Nb$_{3}$Rh$_{3}$Co$_{2}$ (space group Pbam); GGA-PBE; magnetic moment per atom: 0.10 μB per atom
α-Na$_{2}$MoO$_{4}$, (111) biaxial strain, ε = +1.5%; PBE0@PBE; theoretical electronic band gap: 6.88 eV [expt.: unstrained Na2MoO4 (Fd-3m): optical gap 4.57 eV (absorption edge from [F(R)hv]^2 plot, UV-Vis diffuse reflectance)]